{"formula": "rhombohedral perovskite LaAlO3", "case": "substitutional zirconium on the lanthanum site (Zr(La))", "xc": "DD-RSH-CAM", "remark": "less sure for a partly filled d or f shell; r2SCAN misplaces the host's 4f levels; the host's gap may be too wide; this method missed its lab check", "(+/0) level relative to the valence band maximum [eV]": 5.06, "(+/0) level's depth below the conduction band minimum [eV]": 1.35, "(0/-) level relative to the valence band maximum [eV]": 6.15, "(0/-) level's depth below the conduction band minimum [eV]": 0.27}
{"formula": "cubic SiC (3C, F-43m) with 6.25% of the silicon atoms replaced by beryllium (3.0×10²¹ cm⁻³)", "case": "periodic array of neutral dopants, at the undoped r2SCAN lattice, site symmetry -43m, no spin-orbit coupling", "xc": "r2SCAN", "remark": "not checked against measurements; another form is close in energy, and other methods may prefer it", "hole Fermi energy Ev − EF of the undoped host at equal hole density in the rigid-band approximation [eV]": 0.433, "rigid-band DOS at EF of the host at the same p-type carrier concentration [per eV per cm³]": 2e+22}
{"formula": "4H-SiC", "case": "arsenic–magnesium defect pair (As(Si)–Mg(Si)), 4H polytype, charge 0, spin 1/2, on the quasi-cubic site of Si and the quasi-cubic site of Si, about C1 symmetry, nucleus: C with 3 Si at 1.85 to 1.87 Å and 1 Mg at 2.17 Å, with the most spin", "xc": "r²SCAN on HSE06 geometries", "atomic spin population (Voronoi partitioning) [electrons]": 0.518}
{"formula": "(10-10) LaCl3 surface", "case": "reaction La* + 3 Cl* + dmpe(g) → La vacancy + LaCl3(dmpe)(g) (dmpe = 1,2-bis(dimethylphosphino)ethane) at a top La atom (originally bonded to 8 Cl), 1.96 nm² cell", "xc": "rev-vdW-DF2//r²SCAN+rVV10", "remark": "not checked against measurements", "overall reaction energy per atom removed [eV]": 2.69}
{"formula": "otherwise clean GaAs(110), strained by +3.0% in its plane", "case": "reaction CH3* + H* → CH4(g) (recombinative desorption) at two bonded surface atoms (Ga-CH3 and As-H), 1.44 nm² cell", "xc": "r²SCAN+rVV10", "zero-point energy correction to the activation energy [eV]": -0.07, "change in zero-point energy on reaction to the separated products [eV]": 0.03}
{"formula": "amorphous SiO2 with a surface OH concentration of 4.1 × 10¹⁴ cm⁻²", "case": "etch step (*O)2SiF2 + Cl2(g) → (*O)SiClF2 + *OCl (Cl2 breaking the Si-O back bond; once the site has reacted with 1 HF), at the Si that starts bonded to F at 1.57, F at 1.58, O at 1.60 and O at 1.61 Å, whose 1.60 Å bond breaks, 1.45 nm² cell", "xc": "HSE06-D3(BJ)//r²SCAN+rVV10 with a ωB97M-V cluster correction", "remark": "not checked against measurements; one patch of a glass that a learned potential made; one site of one small amorphous model; the surface is metastable, as it has a lower form", "ΔE_ads prior to reaction (< 0 when bound) [eV]": -0.47, "ΔE (separated reactants → product) [eV]": 1.15}
{"formula": "ordered Hf0.5Zr0.5O2", "sg": "#7", "case": "substitutional chromium on the hafnium site (Cr(Hf)), polar orthorhombic phase, Hf and Zr in alternate (001) planes, charge 0, spin 1, about C1 symmetry, nucleus: Hf with 7 O at 2.03 to 2.40 Å, 3.48 Å from the atom with the most spin", "xc": "DD-PBE0 on HSE06 geometries", "atomic spin population (Voronoi partitioning) [electrons]": 0.001}
{"formula": "amorphous-phase La2Si2O7", "case": "reaction Si-O + HF → Si-F + H-O of one molecule with one Si-O bond, at one 1.64 Å bond picked for a low product, with the attacked Si bonded to 4 O, and the leaving O to 1 Si and 2 La at angles of 96° and 108° to the bond", "xc": "r²SCAN+rVV10", "remark": "a learned potential made the glass; the highest of 2 saddles; a higher saddle may lie on the way", "calculated electronic gap of the cell at k = 0 in the transition state (TS) [eV]": 4.55}
{"formula": "gallium zinc oxide (amorphous, 5 Ga per 1 Zn)", "case": "O atom (bonded to 2 Ga and 1 Zn; 3.21 Å from the defect) at an O vacancy (charge +2; the missing O was bonded to 3 Ga; nearest metals Ga at 1.7 Å, Ga at 2.4 Å, Ga at 2.7 Å, Ga at 2.9 Å and Ga at 3.2 Å)", "xc": "LAK on r²SCAN geometries", "remark": "such values missed their lab check; a learned potential made the glass", "C_Q (e²qQ/h) of ¹⁷O [MHz]": 5.59}
{"formula": "amorphous indium gallium zinc oxide with an atomic ratio of In:Ga:Zn = 2:3:1", "case": "Ga atom (bonded to 5 O; 2.38 Å from the defect) at interstitial H (charge +1; as a hydroxyl; nearest metals Ga at 2.4 Å, Ga at 2.5 Å, In at 2.7 Å, Ga at 2.9 Å and Ga at 3.0 Å)", "xc": "r2SCAN", "remark": "not checked against measurements; a learned potential made the glass; without the cell's charged background, about 0.2 eV higher per unit of positive charge; with the core hole its sign may differ", "ΔEB(Ga 1s, initial state) with respect to the pristine-film Ga average [eV]": 0.09, "initial-state Ga 1s core-level binding energy shift relative to the same atom in the defect-free structure [eV]": 0.29}
{"formula": "bare Ru(0001)", "case": "ordered monolayer of the sulfonic acid C6H6O3S (R-SO3H → RSO3* + ½ H2, R = phenyl), 4.54 molecules per nm², 2 per cell", "xc": "optB88-vdW on rev-vdW-DF2 geometries", "remark": "not checked against measurements", "ΔE_rxn per molecule (vs uncoated surface + gas, negative if favourable) [eV]": -2.34}
{"formula": "surface reaction HCOOH(ads) → CHOH(ads) + O(ads) on Cp-covered Rh(111) (1.3 Cp nm⁻²)", "case": "1.57 nm² cell", "xc": "optB88-vdW//rev-vdW-DF2", "remark": "not checked against measurements", "ΔrE for separately adsorbed species [eV]": 0.17}
{"formula": "heavily doped InGaZnO4 (R3m) in which 1.4×10²¹ lanthanum atoms per cm³ replace 11.1% of the gallium atoms", "case": "crystal with Ga and Zn in separate layers, periodic array of neutral dopants, at the undoped r2SCAN lattice, no spin-orbit coupling", "xc": "HSE06 on r²SCAN geometries", "remark": "not checked against measurements", "number of itinerant carriers in the host bands per dopant": 0.00, "calculated band gap of the pristine host [eV]": 2.995, "calculated Eg between filled and empty bands (doped supercell, sampled k-points) [eV]": 3.101}
{"formula": "fluorine-passivated β-Ga2O3(010) with 11.6 fluorine atoms per nm²", "case": "ligand transfer F* + BCl3 → Cl* + BFCl2, which hands Cl to a top Ga atom (originally bonded to 3 F and 2 O), 1.37 nm² cell", "xc": "RPBE//r²SCAN+rVV10", "remark": "not checked against measurements; the surface is metastable, as it has a lower form", "energy of the most stable bound configuration located relative to reactants at infinite separation [eV]": -0.37}
{"formula": "AlN", "case": "substitutional sodium on the aluminum site (Na(Al)), net spin 2 μB at charge +2 and 3 μB at charge +1", "xc": "HSE06", "remark": "the spin is unsure; may be a broken-symmetry spin state", "(2+/+) level relative to the valence band maximum [eV]": 0.08, "(2+/+) level's depth below the conduction band minimum [eV]": 5.51}
{"formula": "MgAl2O4 spinel", "sg": "#227", "case": "substitutional tantalum on the magnesium site (Ta(Mg))", "xc": "r²SCAN with HSE06 band edges", "highest thermodynamically stable charge state [e]": 3, "lowest stable defect charge state [e]": -1}
{"formula": "Al(C2H5)Cl2 on Al-terminated NiAl(100)", "xc": "optB88-vdW//rev-vdW-DF2", "remark": "the same calculation in rev-vdW-DF2 missed its lab check on binding energies", "Gibbs free energy change on adsorption (harmonic) at 200 °C and 10 Pa [eV]": -1.34, "Gibbs free energy change on adsorption (harmonic) at 300 °C and 10 Pa [eV]": -1.07, "Gibbs free energy change on adsorption (harmonic) at 400 °C and 10 Pa [eV]": -0.80}
{"formula": "indium gallium oxide (amorphous, 1 In per 5 Ga)", "case": "O atom (neighbours Ga at 1.89 Å (which has 4 O), Ga at 1.92 Å (5 O), Ga at 2.07 Å (4 O); 2.68 Å from the defect) at an O vacancy with one H 3.3 Å away (charge 0; as H on metal; the missing O was bonded to 3 Ga; the metals nearest to the vacant site are Ga at 1.4 Å, Ga at 1.8 Å, Ga at 2.2 Å, Ga at 3.2 Å and Ga at 3.6 Å)", "xc": "HSE06 on r²SCAN geometries", "remark": "not checked against measurements; a learned potential made the glass; this form is never the stable one in HSE06", "¹⁷O a_iso [MHz]": -78.0, "¹⁷O hyperfine coupling Axx (smallest-magnitude principal value) [MHz]": -67.0, "principal value of A(¹⁷O) with the second-largest magnitude [MHz]": -67.0, "¹⁷O hyperfine principal value (largest in magnitude) [MHz]": -98.0}
{"formula": "gaseous GeMe2(iPr)", "case": "name: isopropyldimethylgermanium", "xc": "G0W0@ωB97X-D3(BJ)//ωB97X-D3(BJ)", "remark": "not checked against measurements", "IE of occupied level 7, numbered from the top with degenerate levels merged [eV]": 12.2, "IE of occupied level 8, numbered from the top with degenerate levels merged [eV]": 13.6, "IE of occupied level 9, numbered from the top with degenerate levels merged [eV]": 13.9, "IE of occupied level 10, numbered from the top with degenerate levels merged [eV]": 14.2, "IE of occupied level 11, numbered from the top with degenerate levels merged [eV]": 14.6, "IE of occupied level 12, numbered from the top with degenerate levels merged [eV]": 15.3}
{"formula": "zircon (ZrSiO4)", "case": "substitutional calcium on the zirconium site (Ca(Zr))", "xc": "r2SCAN", "net atomic charge of Ca from Bader analysis, defect charge state 0 [e]": 1.61, "net atomic charge of Ca from Bader analysis, defect charge state -2 [e]": 1.61}
{"formula": "amorphous indium gallium zinc oxide with an atomic ratio of In:Ga:Zn = 3:2:1", "case": "O atom (bonded to 2 In, 1 Ga and 1 Zn; 3.26 Å from the defect) at an O vacancy with one H 6.8 Å away (charge +1; as H on metal; the missing O was bonded to 2 In, 1 Ga and 1 Zn; the metals nearest to the vacant site are Zn at 1.9 Å, In at 1.9 Å, Ga at 2.3 Å, In at 2.5 Å and In at 3.4 Å)", "xc": "r2SCAN", "remark": "such values missed their lab check; a learned potential made the glass; includes a lasting rearrangement of the glass", "C_Q (e²qQ/h) of ¹⁷O [MHz]": 4.70, "asymmetry parameter of the nuclear quadrupole interaction": 0.22}
{"formula": "Co(CH2CHCH2)(CO)3* + O* → Co(CO)3* + CH2CHCH2O* on Co(0001)", "xc": "rev-vdW-DF2", "remark": "this method puts whole depositions too far uphill; a ligand is bound by another atom than usual", "ΔrE for separately adsorbed species [eV]": 0.25}
{"formula": "Ta2N", "sg": "#162", "case": "Br bound to the N vacancy, the lowest of the inequivalent N sites", "xc": "r2SCAN", "remark": "not checked against measurements; the lowest interstitial has a host atom off its site, which may take a high barrier to reach; in the undisturbed crystal it would dissolve less, bind to vacancies more strongly and perhaps move faster; the small cell strains the interstitial, raising its energy", "log10 of the vacancy-to-host-atom ratio at which half of the bromine is trapped at 100 °C": -30.9, "log10 of the vacancy-to-host-atom ratio at which half of the bromine is trapped at 400 °C": -17.0, "log10 of the vacancy-to-host-atom ratio at which half of the bromine is trapped at 800 °C": -10.5}
{"formula": "pristine Ag(111)", "case": "ordered monolayer of the carboxylic acid C3H6O2 (R-COOH → RCOO* + ½ H2, R = ethyl), 3.97 molecules per nm², 2 per cell", "xc": "rev-vdW-DF2", "remark": "this kind of calculation missed its lab check; such changes were mostly too negative", "Φ_coated − Φ_uncoated [eV]": -0.48}
{"formula": "OsAl", "sg": "Pm-3m", "case": "interstitial Br, most stable site, Br next to 2 Al and 4 Os", "xc": "r2SCAN", "QTAIM atomic charge q(Br) [e]": -0.76, "Br Bader volume [Å^3]": 15.2}
{"formula": "reaction 76/5 Ti5Si3(s) + Ti(CH3)2Cp2(g) → 57/5 Ti5Si4(s) + 8 TiH2(s) + 12 TiC(s)", "xc": "optB88-vdW//rev-vdW-DF2", "remark": "this method missed its lab check, putting depositions too far uphill", "ΔE_rxn (electronic) [eV]": -23.26, "Gibbs free energy of reaction at 200 °C and 1 bar partial pressure of each gas [eV]": -22.11, "Gibbs free energy of reaction at 300 °C and 1 bar partial pressure of each gas [eV]": -21.60, "Gibbs free energy of reaction at 400 °C and 1 bar partial pressure of each gas [eV]": -21.06}
{"formula": "Si-O bond cleavage in Si(OH)3-OH by H3PO4 in aqueous solution", "case": "6 further explicit waters, etchant at 1 mol/L, associative path", "xc": "LC-ωPBE-D3(BJ)/SMD//B3LYP-D4", "remark": "this method missed its lab check", "free energy of the pre-reaction complex with respect to the isolated reactants at 25 °C [kJ mol⁻¹]": 25.9, "relative Gibbs energy of TS1 (Si-O formation, 25 °C, separated reactants taken as zero) [kJ mol⁻¹]": 65.4, "relative Gibbs energy of intermediate 1 (adduct, 25 °C, separated reactants = 0) [kJ mol⁻¹]": 55.4, "ΔG‡(TS2, H transfer) measured from the separated reactants at 25 °C [kJ mol⁻¹]": 61.8, "ΔG of the second intermediate vs. separated reactants (adduct, 25 °C) [kJ mol⁻¹]": 53.3, "relative Gibbs energy of TS3 (Si-O scission, 25 °C, separated reactants = 0) [kJ mol⁻¹]": 65.6}
{"formula": "beta-Si3N4", "case": "substitutional mercury on the silicon site (Hg(Si)), charge 0, spin 1, about Cs symmetry, nucleus: Si with 4 N at 1.72 to 1.73 Å, 1.73 Å from the atom with the most spin", "xc": "HSE06", "atomic spin population (Voronoi partitioning) [electrons]": 0.000, "s-orbital spin population in the atom's PAW sphere [electrons]": -0.003, "spin-up minus spin-down p occupation in the atom's PAW sphere [electrons]": -0.008, "integrated d spin density inside the atomic PAW sphere [electrons]": 0.006}
{"formula": "isolated Au adatom on Mg(0001) at an A step (square microfacet)", "xc": "transition-state theory on RPBE with r²SCAN+rVV10's prefactor", "remark": "the same calculation in r2SCAN+rVV10 missed its lab check on barriers; the adatom is metastable, as it's lower once it enters or rearranges the surface", "hopping rate per path for step descent at 25 °C [s⁻¹]": 1.5e+09, "hopping rate per path for step descent at 100 °C [s⁻¹]": 5.9e+09, "hopping rate per path for step descent at 250 °C [s⁻¹]": 2.9e+10, "hopping rate per path for step descent at 400 °C [s⁻¹]": 7.2e+10}
{"formula": "TaCl5 on the bare palladium (111) surface", "case": "coverage 0.95 per nm², intact", "xc": "rev-vdW-DF2", "shortest interfacial Ta-Pd bond, adsorbate Ta to substrate Pd [Å]": 2.62}
{"formula": "adsorbed CH3CHOH on a molybdenum (110) surface already covered with 1.7 ethylbenzene molecules per square nanometer", "case": "1.75 nm² cell, PhEt: ethylbenzene", "xc": "optB88-vdW//rev-vdW-DF2", "remark": "the same calculation in rev-vdW-DF2 missed its lab check on clean surfaces; the search may have missed a lower arrangement of the layer", "E_form (ref. CH4(g), H2O(g), H2(g)) [eV]": 1.17}
{"formula": "bare W(110) surface", "case": "band of the Mo-Cl stretch of Cl bonded to Mo and W (mixed with the Mo-Cl stretch of Cl bonded to Mo and two W; one mode per cell) at the reacting site before the step MoCl3* → MoCl2* + Cl* (earlier: MoCl5 dissociates at its bond to Cl, then the fragment gives Cl to the face), 1.1 nm² cell", "xc": "PBEsol", "remark": "one Cl had left the Mo atom beforehand, which the equation doesn't show", "mean bond length ⟨r⟩ of the stretching bonds [Å]": 2.395}